DFT results

Task: estimate the PBEsol result for Zr substituting for Ti (site 3 of 3) in HfNbTi3C5 in R3m (1 in 12).
Answer: mean density of states in a window of roughly ±0.4 eV centred on EF 0.230 states/eV per atom

Q: What does r2SCAN+D3(BJ) give for hexagonal ZnIn2S4 in P-3m1?
A: The a is 3.881 Å and the length of lattice vector c is 24.78 Å.
In the lab, ZnIn2S4 (P-3m1) shows a = 3.85, c = 24.68 Å (polytype IIa, 300 K).